Ti3Mo2Pt in P4/mmm, neutral H interstitial, 24-atom cell, from the pure elements / DFT (PBEsol) / defect formation energy -0.4 eV
Pd2Ge in P31m / r2SCAN+rVV10 / average DOS within approximately ±0.4 eV of the Fermi level 0.220 states/eV per atom
MnFeZnAl in Pmmm / DFT (PBEsol) / bulk modulus B 147 GPa
RuCoNi2(11-20) surface in P-6m2, 7.6-Å-thick slab / BEEF-vdW / total magnetic moment per atom 0.8 μ_B/atom
K2TiF5 in Immm / SevenNet-0 (machine-learned potential) / mean atomic volume 18 Å³/atom
TiVO3 in P1, Hf_Ti (site 3 of 4), 1 out of 8 / DFT (PBEsol) (remark: not the ground state; doubtful: the cell isn't fully relaxed) / ΔE_sub -0.2 eV
Os2B3 in P63/mmc / r2SCAN meta-GGA / average DOS within approximately ±0.2 eV of the Fermi level 0.145 states/eV per atom
Ge3N4 in I41/amd, Mo_Ge (6-fold site), 1 out of 12 / r2SCAN meta-GGA / total spin moment ms of the cell 2 μB
Fe3B in Pnma, (010) surface, 13.0 Å film / HSE06 hybrid DFT (remark: doubtful) / workfunction 3.6 eV
Sc3CAs in Cmcm / DFT (PBEsol) (remark: without LO-TO splitting) / highest Γ-point phonon frequency 517 cm^-1
CdHgZn2Te4 in R3m, Ag substituting for Zn (site 2 of 2), 1 in 8 / r2SCAN meta-GGA / ΔE_sub 1.2 eV
Nb5Mo4Cu(110) surface in P4/mmm, 9.1-Å-thick slab / HSE06 hybrid DFT (remark: doubtful: it includes the strain energy of another functional's geometry) / surface energy 2.6 J m⁻²
Sb3AsS6, I_S (site 4 of 6) in a sheet, 1 out of 18 / DFT-LDA (remark: doubtful: it includes the strain energy of another functional's geometry) / ΔE_sub 0.4 eV
Cr2Co(110) surface in I4/mmm, 8.5-Å-thick slab / DFT (PBEsol) / surface energy 3.7 J m⁻²
Pd2Si(100) surface in P4/nmm, 9.3-Å-thick slab / r2SCAN meta-GGA / workfunction 4.7 eV; vs observed: Pd2Si (P-62m): work function = 5.1 eV
Sn2SSe2Te in Imm2 / HSE06 hybrid DFT / calculated electronic band gap 0.0 eV
Fr2KCdF6 in I4/m, O substituting for F (site 1 of 2), 1 in 18 / HSE06 hybrid DFT (remark: doubtful: it includes the strain energy of another functional's geometry) / ΔE_sub 3.8 eV
Ti4MoN4(100) surface in I4/m, 9.9-Å-thick slab / DFT (PBEsol) / workfunction 3.1 eV
SrCaSb(100) surface in I4/mmm, 7.2-Å-thick slab / HSE06 hybrid DFT (remark: doubtful: a missing or small moment may come from starting with too little spin, or none) / calculated electronic band gap 0.0 eV
V4AgTe8 in I-4m2, neutral Te vacancy (4-fold site), 26-atom cell / r2SCAN meta-GGA / average DOS within approximately ±0.4 eV of the Fermi level 0.493 states/eV per atom / spin polarisation in the vicinity of the Fermi level 50.30 % / total spin moment ms of the cell 13.68 μB / max. atomic spin moment ms 2.056 μB
CoTi2Ge2 in P4/mbm / PET-OMat-S (machine-learned potential) / C44 98.56 GPa / νH 0.256 / isotropic aggregate VP 6.229 km s⁻¹ / aggregate shear-wave velocity VS 3.567 km s⁻¹ / θD from the mean sound velocity 479.2 K
SiBiTe3 in R-3 / rVV10 / directionally averaged hole effective mass (harmonic mean) 0.254 m_0 / Voigt–Reuss–Hill shear modulus 13.57 GPa / Young's modulus (Voigt–Reuss–Hill average) 34.72 GPa / C11 59.24 GPa / C12 19.72 GPa
Zr3Ta4C7 in C2/m, Hf substituting for Zr (site 1 of 2), 1 in 9 / DFT (PBEsol) / ΔE_sub -0.1 eV
SrPtO3(110) surface in Cmcm, 12.2-Å-thick slab / HISS+SOC / calculated direct band gap 2.701 eV
Sr6SeTe5(010) surface in C2/m, 13.9-Å-thick slab / HSE06 hybrid DFT / calculated direct band gap 2.385 eV
RhPdZnAl(110) surface in P4mm, 8.5-Å-thick slab / BLYP (remark: doubtful: it includes the strain energy of another functional's geometry) / surface energy 1.0 J m⁻²
RuPb2 in P42/mnm / WC / average DOS within approximately ±0.4 eV of the Fermi level 0.560 states/eV per atom
Cs2RbK2LiBi2 in R3m / HSE06 hybrid DFT / directionally averaged hole effective mass (harmonic mean) 1.083 m_0 / Voigt–Reuss–Hill shear modulus 5.65 GPa / Young's modulus (Voigt–Reuss–Hill average) 14.49 GPa / alloy formation enthalpy from the R-3m parent compounds Rb3K2LiBi2 and Cs3K2LiBi2 -1.023 meV/atom / νH 0.283 / isotropic aggregate VP 2.147 km s⁻¹
SrMg2Zn2Ge2 in R-3m, Sb_Ge, 1 out of 8 / DFT (PBEsol) / cell parameter a 4.466 Å / c 25.20 Å / average bond length at the dopant site (10 nearest neighbors) 3.107 Å / relative variation of the volume per atom 2.790 %
V2Ni13 in P-1 / vdW-DF2 / average DOS within approximately ±0.4 eV of the Fermi level 1.283 states/eV per atom
Na2CN2(010) surface in C2/m, 19.8-Å-thick slab / N12 / electron affinity 1.4 eV
Sr2PdSn3 in Fmmm / N12 / average DOS within approximately ±0.4 eV of the Fermi level 0.461 states/eV per atom